PBEsol gives an YAlN₂(112̄0) slab (space group R3m) (6.8 Å thick) a computed smallest valence-to-conduction band gap at the same k-point of 1.453 eV. PBE+D3(BJ) predicts that a two-dimensional structure of MnBiInTe₄ (space group R3m) (layer number N = 1) has a formation energy from the elements of -0.14 eV atom⁻¹. PBEsol predicts that substitutional calcium on the strontium site (Ca_{Sr}) in SrPtGe₃ (space group I4mm) (11.1% Ca doping) has an a of 4.471 Å, a cell parameter along the c axis of 10.11 Å, an average bond length at the dopant site (17 nearest neighbors) of 3.385 Å and a volumetric strain based on volume per atom of -0.320 %. r²SCAN+D3(BJ)-ATM gives a Ca₂NCl(112̄0) slab (space group R3̄m) (5.4 Å thick) a surface energy σ of 1.27 J m⁻².